Calculated properties

LDA (VWN) run on ordered NiAl0.5Ga0.5 in P4/mmm, No. 123 finished: mean density of states in a window of roughly ±0.2 eV centred on E_F = 0.420 states/eV per atom, mean Fermi speed = 6.780 10⁵ m/s
LDA run on Mn-Fe compound MnFe2 in Cmcm, No. 63 finished: mean density of states in a window of roughly ±0.2 eV centred on E_F = 1.186 states/eV per atom
revTPSS run on Mg-La-Au-Zn compound MgLaAu2Zn2 in P-3m1, No. 164 finished: mean density of states in a window of roughly ±0.2 eV centred on E_F = 0.566 states/eV per atom
r²SCAN run on Ti-Nb-Al compound TiNbAl in P63/mmc, No. 194 finished: mean density of states in a window of roughly ±0.2 eV centred on E_F = 0.422 states/eV per atom, direction-averaged Drude plasma frequency = 3.223 eV, Drude plasma frequency for light polarized in the basal plane = 2.922 eV, Drude plasma energy ħω_p along the c axis = 3.752 eV, ⟨ρλ⟩ (orientational average) = 20.55 10⁻¹⁶ Ω m², basal-plane resistivity scaling figure of merit (ρ_0λ) = 26.07 10⁻¹⁶ Ω m²
SCAN run on Ti-Mo-Pt-Ni compound TiMoPtNi in Pmmm, No. 47 finished: mean density of states in a window of roughly ±0.2 eV centred on E_F = 0.663 states/eV per atom, mean Fermi speed = 4.177 10⁵ m/s
r²SCAN+D3(BJ) run on CdSn3O4 in Amm2, +2% biaxial strain in the (001) plane, other dimensions held finished: mean density of states in a window of roughly ±0.2 eV centred on E_F = 0.024 states/eV per atom, total energy per atom referenced to zero strain = 6.715 meV per atom, mean in-plane stress (negative in compression) = 3.000 GPa
SOGGA run on Cu-Bi compound Cu4Bi in I4/m, No. 87 finished: mean density of states in a window of roughly ±0.2 eV centred on E_F = 0.309 states/eV per atom
LDA run on K6Cd3O in C2/m finished: mean density of states in a window of roughly ±0.2 eV centred on E_F = 0.524 states/eV per atom
PBEsol+SOC run on cubic perovskite BaNbO3 in Pm-3m, No. 221, at 10 GPa finished: mean density of states in a window of roughly ±0.2 eV centred on E_F = 0.230 states/eV per atom
PBEsol run on W-Zn-Al compound WZnAl2 in I-4m2, No. 119 finished: mean density of states in a window of roughly ±0.2 eV centred on E_F = 0.142 states/eV per atom, Hill-averaged shear modulus G_H = 109.9 GPa, VRH-averaged elastic modulus E = 267.9 GPa, elastic stiffness constant C11 = 273.7 GPa, elastic stiffness constant C12 = 136.3 GPa, elastic stiffness constant C13 = 75.51 GPa
PBEsol run on Ir-Cu-Al compound IrCu2Al in F-43m, No. 216 finished: mean density of states in a window of roughly ±0.2 eV centred on E_F = 0.347 states/eV per atom, mean Fermi speed = 7.264 10⁵ m/s, elastic stiffness constant C11 = 191.8 GPa, elastic stiffness constant C12 = 202.4 GPa, elastic stiffness constant C44 = 116.1 GPa
WC run on Ti-Al compound TiAl5 in Amm2, No. 38 finished: mean density of states in a window of roughly ±0.2 eV centred on E_F = 0.584 states/eV per atom
MVS run on ThSi2-type yttrium disilicide, +1.5% uniaxial strain along [100] finished: mean density of states in a window of roughly ±0.2 eV centred on E_F = 0.406 states/eV per atom
PBEsol run on titanium gallium silicide (TiGaSi) in Cmcm, No. 63, at 6 GPa finished: mean density of states in a window of roughly ±0.2 eV centred on E_F = 0.488 states/eV per atom
LDA run on Si3C in R-3m, No. 166 finished: mean density of states in a window of roughly ±0.2 eV centred on E_F = 0.184 states/eV per atom
LDA run on ordered TiSSe0.5Te0.5 in P3m1, No. 156 finished: mean density of states in a window of roughly ±0.2 eV centred on E_F = 0.384 states/eV per atom